Computed values

GGA-PBEsol gives Zn2AlPN4 (space group I-4) a lowest zone-center optical phonon frequency (negative if imaginary) of 175.3 cm⁻¹, a mean high-frequency relative permittivity of 5.206, a long-wavelength index of refraction (isotropic average) of 2.282 and a signed birefringence (nε − nω) of -0.039.
EAM (force field) gives intermetallic Pt5Ni4Ag (space group P4/mmm) a lowest zone-center optical phonon frequency (negative if imaginary) of 35.22 cm⁻¹.
PET-OMAD-S+D3(BJ) (machine-learned potential) predicts that Ga2SeS (space group P-3m1) has a lowest zone-center optical phonon frequency (negative if imaginary) of 25.09 cm⁻¹.
HISS predicts that MnWB (space group P4/mbm) (remark: doubtful) has a lowest zone-center optical phonon frequency (negative if imaginary) of 115.5 cm⁻¹.
SevenNet-l3i5+D3(BJ) (machine-learned potential) gives K2Cu3Br5 (space group C2/m) a lowest zone-center optical phonon frequency (negative if imaginary) of -46.30 cm⁻¹.
r2SCAN+D3(BJ) predicts that C4H4GaI3N2 (space group P-1) (at 2 GPa) has a lowest zone-center optical phonon frequency (negative if imaginary) of 26.55 cm⁻¹.
PET-OMat-S (machine-learned potential) gives CoPtZnO4 (cobalt platinum zinc oxide) (space group Imma) a lowest zone-center optical phonon frequency (negative if imaginary) of 122.8 cm⁻¹.
PET-OMat-S (machine-learned potential) predicts that Mn4Co3Fe (space group P4/mmm) has a lowest zone-center optical phonon frequency (negative if imaginary) of 106.9 cm⁻¹.
r2SCAN+D3(BJ) predicts that C20H20S2 (space group P-1) (at 2 GPa) has a lowest zone-center optical phonon frequency (negative if imaginary) of 62.14 cm⁻¹.
GGA-PBEsol predicts that Sc4NO3 (space group Pm-3m) has a lowest zone-center optical phonon frequency (negative if imaginary) of 222.7 cm⁻¹.
GGA-PBEsol gives RbCuSe (rubidium copper selenide) (space group P63/mmc) a lowest zone-center optical phonon frequency (negative if imaginary) of 47.77 cm⁻¹, an absorption edge at α = 10 μm⁻¹ of 2.337 eV, a reflectance (589 nm) of 22.09 %, a refractive index n (λ = 589 nm) of 2.721, a 589 nm extinction coefficient of 0.353 and a refractive index n (λ = 193 nm) of 1.874.
GGA-PBEsol predicts that intermetallic SrMgPd2Zn (space group I-4m2) has a lowest zone-center optical phonon frequency (negative if imaginary) of 91.72 cm⁻¹.
MACE-MPA-0 (machine-learned potential) gives intermetallic Ta3Ag2 (space group I4/mmm) a lowest zone-center optical phonon frequency (negative if imaginary) of 76.72 cm⁻¹.
SevenNet-0 (machine-learned potential) gives a sheet of GeSeTe (+0.5% biaxial strain in its plane) a lowest zone-center optical phonon frequency (negative if imaginary) of 63.19 cm⁻¹.
optB88-vdW gives HfSnS2Se2 (space group Cm) a lowest zone-center optical phonon frequency (negative if imaginary) of 48.86 cm⁻¹.
PET-OMat-S (machine-learned potential) gives CaVMnP2 (space group I-4m2) a lowest zone-center optical phonon frequency (negative if imaginary) of 139.6 cm⁻¹.